harmonic transition-state theory on rev-vdW-DF2 run on the reaction AlI4* → AlI3* + I* on Al-terminated Al3Ta(110) (remark: this method missed its lab check on barriers) finished: lg(k_rev/s⁻¹) at 300 °C, site-normalised, unit coverages = 5.7
r²SCAN+rVV10 on rescaled rev-vdW-DF2 geometries run on Cu(111) slab with a single Zn-for-Cu substitution at 4.1 Å depth (remark: the same calculation in rev-vdW-DF2 missed its lab check on pure metals) finished: Zn-for-Cu substitution energy vs. solid zinc and copper = -0.24 eV
r²SCAN run on CsCl-structured IrAl(110) with a thin Si3N4 capping layer made by melt-quenching, layer of 47 atoms per nm², mean of 2 samples, 101 Å² surface cell (remark: not checked against measurements; a learned potential made the layer; a wider cell would probably scatter more) finished: fraction of reflected electrons with conserved in-plane wavevector = 0.74, interband reflection probability of electrons = 0.12
r²SCAN + T-matrix and Boltzmann transport run on zinc-blende GaAs (space group F-43m), interstitial Ni, neutral, 1e20 defects/cm³ (remark: this method missed its lab check) finished: lattice thermal conductivity at 300 K with defect scattering from force-constant changes only (defect mass neglected) = 29.0 W/m·K
r²SCAN ΔSCF run on a-InGaZnO4 at a low density of 4.75 g/cm³, Ga atom (neighbours O at 1.83, 1.85 and 1.86 Å; H at 1.60 Å; nearest metal Zn at 3.12 Å; 1.6 Å from the defect) at an O vacancy holding one H (charge +1; as H on metal; the missing O was bonded to 2 In, 1 Ga and 1 Zn; nearest metals Zn at 2.1 Å, Ga at 2.2 Å, In at 2.6 Å, In at 2.7 Å and Ga at 3.3 Å) (remark: not checked against measurements; a learned potential made the glass; without the cell's charged background, about 0.2 eV higher per unit of positive charge) finished: Ga 2p BE shift vs. mean Ga BE of the defect-free film = -0.10 eV
ωB97X-D3(BJ) run on gaseous TaF4(NHMe)⁻, doublet, anion of: tetrafluoro(methylamido)tantalum finished: highest F Hirshfeld spin population = 0.06, Hirshfeld spin population on the methylamido ligand = 0.07
ωB97M-V/SMD//B3LYP-D4 with 12 explicit outer waters run on [Te(HPO4)(OH)5]⁻ dissolved in water, octahedral, singlet, ligand bound by 1 phosphoryl O, protonated at phosphoryl O; ligand, in any protonation state: phosphate finished: combined IAO charge of all outer-sphere H2O molecules = -0.15 e
rev-vdW-DF2//r²SCAN+rVV10 run on amorphous form of AlOF, ligand transfer F* + AlCl(CH3)2 → CH3* + AlFCl(CH3), which hands CH3 to a top Al atom (originally bonded to 4 F and 2 O), 1.39 nm² cell (remark: r2SCAN+rVV10 missed its lab check on barriers; a higher saddle may lie on the way; a lower path may exist; one site of one small amorphous model; other bonds change too; the barrier may be largely the molecule's release from another site; the starting site has a lower form) finished: energy barrier from the adsorbed state = 2.20 eV
LDA + Kubo-Greenwood on PBEsol geometries run on CoSi in amorphous form, melt-quenched, atoms at rest (remark: the same calculation in r2SCAN missed its lab check on glasses; the true value may be far higher, owing to localization; a learned potential made the glass) finished: residual resistivity = 275 uOhm cm
r²SCAN run on amorphous-phase Ga2O3, Ga atom (bonded to 4 O; 2.78 Å from the defect) at interstitial H (charge +1; as a hydroxyl; nearest metals Ga at 2.4 Å, Ga at 2.5 Å, Ga at 2.8 Å, Ga at 3.3 Å and Ga at 3.3 Å) (remark: such values missed their lab check; a learned potential made the glass; includes a lasting rearrangement of the glass) finished: ⁷¹Ga quadrupolar coupling constant C_Q = 14.0 MHz, EFG tensor asymmetry = 0.32
r²SCAN+rVV10 run on bare Mo(110) slab, O atom (in C10H14CuO4; bonded to C, and to Mo of the surface) of the adsorbed product of the step Cu(acac)2 → Cu(acac)* + acac*, coverage 0.89 per nm² (remark: the product may have lower forms) finished: bond length d(O-C) = 1.37 angstrom, bond length between adsorbate O and surface Mo = 2.00 angstrom, perpendicular height above the outermost heavy atom of the adsorbate-free substrate = 2.1 angstrom
r²SCAN+rVV10 run on amorphous SiO2 with 4.1 OH groups/nm², N atom (in C8H25N4Sn; bonded to H, 2 C and Sn) of reacted Sn(NMe2)4 (turned into C8H25N4Sn (with H from the slab, on O)), coverage 0.69 per nm² (remark: one small patch, and a learned potential made the glass; the surface is metastable, as it has a lower form; other products may be lower) finished: bond length d(N-H) = 1.02 angstrom, min. N-C bond distance = 1.47 angstrom, distance from N to its farthest bonded C neighbor = 1.48 angstrom, bond length d(N-Sn) = 2.39 angstrom, perpendicular height above the outermost heavy atom of the adsorbate-free substrate = 0.8 angstrom
r²SCAN+rVV10 run on HNMe2 adsorbed on bare NiSi(010), in the setting Pnma, whose b is the shortest axis, coverage 0.89 per nm², intact (remark: the thin slab distorts; the surface is metastable, as it has a lower form) finished: E_def,surf = 0.04 eV, adsorbate deformation energy = 0.06 eV, E_int between the deformed adsorbate and surface = -1.87 eV, non-local dispersion part of the adsorption energy = -0.34 eV
rev-vdW-DF2 run on CH3CH2CH2 adsorbed on Si-terminated tetragonal MoSi2(112) finished: nearest-neighbour C_ads–Si_surf distance = 1.92 angstrom, C–C bond length in the adsorbate = 1.53 angstrom
scalar-relativistic PBE0 run on As + Cd system (two neutral atoms in free space), lowest electronic state found, relative to the separate atoms (remark: not checked against measurements) finished: interatomic potential at 0.7 Å = 754.9 eV, interatomic potential at 0.8 Å = 467.1 eV, interatomic potential at 0.9 Å = 290.3 eV, interatomic potential at 1 Å = 179.3 eV, interatomic potential at 1.1 Å = 111.9 eV, interatomic potential at 1.2 Å = 70.89 eV
r²SCAN run on amorphous In-Ga-Zn oxide (In:Ga:Zn = 1:3:2), H atom (of a hydroxyl; nearest O at 1.046 and 1.43 Å; its O has Ga at 1.86 Å (which has 4 O), Ga at 1.87 Å (4 O)) at interstitial H (charge -1; as a hydroxyl; nearest metals Ga at 2.4 Å, Ga at 2.4 Å, In at 2.6 Å, In at 2.6 Å and Ga at 3.0 Å) (remark: such values missed their lab check, which had only other elements; a learned potential made the glass; it may ionize in a larger cell; metals trap two of the electrons, and in HSE06 such forms are almost never as stable as charge +1) finished: ²H C_Q = 0.106 MHz, EFG tensor asymmetry = 0.12
r²SCAN-D4//ωB97X-D3(BJ) run on gaseous c-C4H7F, name: fluorocyclobutane finished: AIE = 9.57 eV
ωB97M-V//ωB97X-D3(BJ) run on oxidative addition reaction Ru(CO)3 + SiH4 → RuH(SiH3)(CO)3 in the gas phase (remark: this method missed its lab check on transition metals' reaction enthalpies) finished: 298 K reaction enthalpy = -169.1 kJ mol⁻¹, ΔG_rxn (100 °C, 1 bar) = -113.7 kJ mol⁻¹, ΔG_rxn (200 °C, 1 bar) = -98.6 kJ mol⁻¹, ΔG_rxn (300 °C, 1 bar) = -83.7 kJ mol⁻¹, ΔG_rxn (400 °C, 1 bar) = -68.9 kJ mol⁻¹
harmonic transition-state theory on r²SCAN+rVV10//rev-vdW-DF2 run on reaction AlH(acac)* → Al(acac)* + H* on Rh(111), acac: acetylacetonate (remark: the same calculation in rev-vdW-DF2 missed its lab check on barriers; the slab's lower magnetic state isn't used) finished: log10 of the rate constant of the forward reaction in s⁻¹ at 200 °C = 12.5, log10 of the rate constant of the forward reaction in s⁻¹ at 300 °C = 12.7, log10 of the rate constant of the forward reaction in s⁻¹ at 400 °C = 12.8, lg(k_rev/s⁻¹) at 300 °C, site-normalised, unit coverages = 13.1
RPBE + transition-state theory with r²SCAN vibrations run on trimolybdenum silicide (space group Pm-3n), vacancy on the silicon sublattice (remark: the same calculation in r2SCAN missed its lab check on diffusion in compounds; an unusually large prefactor, for which the harmonic approximation is untested) finished: log10 of the defect diffusion coefficient in cm²/s at 300 °C = -34.7
RPBE//rev-vdW-DF2 run on Ru(10-11): cyclo[C(CHCH3)CHCHCHCH]* → cyclo[C(CHCH2)CHCHCHCH]* + H* (remark: not checked against measurements) finished: ΔrE for separately adsorbed species = -0.25 eV
LAK on r²SCAN geometries run on amorphous In-Ga-Zn oxide (In:Ga:Zn = 1:1:2), Zn atom (neighbours O at 1.91, 1.96 and 1.99 Å; H at 1.69 Å; nearest metal Zn at 2.87 Å; 1.69 Å from the defect) at interstitial H (charge -1; as H on metal; nearest metals Zn at 1.7 Å, Zn at 1.7 Å, Zn at 2.7 Å, In at 2.9 Å and Zn at 3.0 Å) (remark: such values missed their lab check; a learned potential made the glass; usually not the lowest form at this charge) finished: ⁶⁷Zn quadrupole coupling constant (C_Q) = -17.1 MHz, EFG tensor asymmetry = 0.53
rev-vdW-DF2//r²SCAN+rVV10 run on amorphous Si3N4 with NH2 and NH surface densities of 4.3 and 4.3 nm⁻², etch step (*N)2(*NH)Si(NH2) + HF(g) → (*N)2SiF(NH2)···*NH2 (HF adding across the Si-N back bond (to *NH), with a neighbouring group of the surface as the proton's relay), at the Si that starts bonded to N at 1.71, N at 1.71, N at 1.81 and N at 1.85 Å, 1.16 nm² cell (remark: not checked against measurements; one patch of a glass that a learned potential made; one site of one small amorphous model; the surface is metastable, as it has a lower form) finished: energy change on adsorption of the intact reactant (negative if bound) = -0.84 eV
RPBE//r²SCAN+rVV10 run on amorphous HfO2 with 6.7 OH per nm², reaction O-H* + Ta(NMe2)5 → O-Ta(NMe2)4* + HNMe2 (first ligand exchange), 1.19 nm² cell (remark: not checked against measurements; one patch of a glass that a learned potential made) finished: reaction energy ΔE, separated reactants → separated products = 0.06 eV, reaction energy at the most stable site found, from separated reactants to separated products = -0.32 eV, reaction energy excluding product desorption (separated reactants to adsorbed products) = 1.26 eV, E_des (product) = -1.20 eV